Simulation summary

diamond cubic Si (Fd-3m), Zn on Si's site next to interstitial Na, charge 0, spin 1/2, about Cs symmetry, nucleus: Si with 4 Si at 2.35 to 2.36 Å, 6.05 Å from the atom with the most spin | PBEsol on HSE06 geometries (remark: probably depends on the cell's size; the isotropic part lacks core polarization) | ²⁹Si isotropic hf coupling (Axx + Ayy + Azz)/3 -4.96 MHz | anisotropic HF interaction constant b for ²⁹Si (defined by A∥ = a + 2b) -3.26 MHz
4H-SiC (P63mc), Cl on C's site next to vanadium (V, which isn't a vacancy) on Si's site, 4H polytype, charge +2, spin 1, on the quasi-cubic site of C and the quasi-cubic site of Si, about C3v symmetry, nucleus: Si with 4 C at 1.85 to 1.93 Å, 2.68 Å from the atom with the most spin, mean of 3 alike | HSE06 hybrid DFT (remark: the isotropic part lacks core polarization) | ²⁹Si isotropic hf coupling (Axx + Ayy + Azz)/3 -16.7 MHz | anisotropic HF interaction constant b for ²⁹Si (defined by A∥ = a + 2b) -0.79 MHz